First-principles data

| Compound | Symmetry | Functional | Calculated bandgap [eV] | measured |
|---|---|---|---|---|
| ZrN (zirconium mononitride) | P6̄m2, #187 | optB86b-vdW | 0.00 | ZrN (phase not stated): band gap 0 eV (metallic, no gap) |